{"compound": "GaAs (F-43m) at a substitutional Ge doping level of 8.1×10²⁰ cm⁻³ (Ga-site dopant fraction x = 3.7%)", "system": "periodic charge-neutral doping, pristine r2SCAN lattice constants, SOC not included", "method": "HSE06 on r2SCAN geometries", "remark": "not checked against measurements", "Fermi energy measured from the bottom of the conduction band in the dopant-free host with as many added electrons and a uniform neutralizing background [eV]": 0.777}
{"compound": "InAs (F-43m) with Ge on 6.25% of the In sites (1.1×10²¹ cm⁻³)", "system": "periodic array of neutral dopants, at the undoped r2SCAN+rVV10 lattice, no spin-orbit coupling", "method": "LAK on r2SCAN geometries", "remark": "not checked against measurements", "Fermi level relative to the conduction band minimum in the rigid-band model of the undoped host with the same number of electrons [eV]": 1.318, "N(EF) of the undoped host with rigid bands filled to the same electron concentration [per eV per cm³]": 5.4e+21}
{"compound": "GaN (P63mc) at a doping level of 1.2×10²¹ cm⁻³ (2.78% substitution of N by Te)", "system": "periodic charge-neutral doping, pristine r2SCAN lattice constants, SOC not included", "method": "HSE06 on r2SCAN geometries", "remark": "not checked against measurements", "Fermi level relative to the conduction band minimum in the rigid-band model of the undoped host with the same number of electrons [eV]": 1.329, "N(EF) of the undoped host with rigid bands filled to the same electron concentration [per eV per cm³]": 2e+21}
{"compound": "SnO2 (P42/mnm) with F on 2.08% of the O sites (1.1×10²¹ cm⁻³)", "system": "periodic array of neutral dopants, at the undoped r2SCAN lattice, no spin-orbit coupling", "method": "TASK on r2SCAN geometries", "remark": "not checked against measurements", "EF − EC [eV]": 1.190}
{"compound": "Zn-site-doped InGaZnO4 (R3m, Hf/(Hf + Zn) = 6.25 at.%, N_Hf = 7.7×10²⁰ cm⁻³)", "system": "crystal with separate Ga and Zn layers, neutral dopants in a periodic supercell, undoped r2SCAN lattice parameters, without SOC", "method": "TASK on r2SCAN geometries", "remark": "not checked against measurements", "EF − EC [eV]": 1.323}
{"compound": "3C-SiC (F-43m) with P on 1.56% of the Si sites (7.6×10²⁰ cm⁻³)", "system": "periodic array of neutral dopants, at the undoped r2SCAN lattice, no spin-orbit coupling", "method": "DFT (r2SCAN)", "remark": "not checked against measurements", "Fermi level relative to the conduction band minimum in the rigid-band model of the undoped host with the same number of electrons [eV]": 0.421, "N(EF) of the undoped host with rigid bands filled to the same electron concentration [per eV per cm³]": 2.9e+21}
{"compound": "P-doped 4H-SiC (P6₃mc, 1.56% of C sites substituted, 7.6×10²⁰ cm⁻³)", "system": "ordered array of neutral impurities on hexagonal (h) sites, 4 nearest-neighbor Si, pure host's r2SCAN lattice, local symmetry 3m, spin-orbit coupling neglected", "method": "LAK on r2SCAN geometries", "remark": "not checked against measurements; another form is close in energy, and other methods may prefer it", "Fermi energy measured from the bottom of the conduction band in the dopant-free host with as many added electrons and a uniform neutralizing background [eV]": 0.285}
{"compound": "GaN (P63mc) at a doping level of 1.2×10²¹ cm⁻³ (2.78% substitution of N by Se)", "system": "periodic charge-neutral doping, pristine r2SCAN lattice constants, SOC not included", "method": "HSE06 on r2SCAN geometries", "remark": "not checked against measurements", "Fermi level relative to the conduction band minimum in the rigid-band model of the undoped host with the same number of electrons [eV]": 1.329, "N(EF) of the undoped host with rigid bands filled to the same electron concentration [per eV per cm³]": 2e+21}